Crystal, Case, Functional, Remark, Result
adsorbate-free CoSi₂(111) cut to expose an intact Si-Co-Si sandwich layer, "surface Si atom (bonded to 3 Co and 3 Si, and to Ga of the adsorbate; level with the adsorbate-free surface's top heavy atom) beside reacted GaEt3 (split into C4H10Ga (on Co and Si) and C2H5 (on Si)), θ = 0.91 nm⁻²", r2SCAN on r2SCAN+rVV10 geometries, other products may be lower, "Bader charge of Si (ground state) 0.39 e; Bader charge of Si (with the core hole, counting its charge) -0.46 e"
gaseous Ta(OEt)2⁺, "singlet, cation of: diethoxotantalum", PBE0-D3(BJ)//ωB97X-D3(BJ), a ground state's spin is unsure, electronic energy of the triplet relative to the singlet -0.01 eV